| compound | case | method | remark | 0/-1 trap level above the valence band edge of amorphous InGa₃Zn₂O₈ [eV] |
|---|---|---|---|---|
| Zn_Al defect near the interface between amorphous Al₂O₃ and the amorphous InGa₃Zn₂O₈ beneath it | 0.2 Å deep in the a-InGa₃Zn₂O₈ layer measured from interface 1, bonded to 5 O | r²SCAN | one site in one model; a metastable level in HSE06; the glass itself may hold the carrier; the same calculation in HSE06 missed its lab check | 0.18 |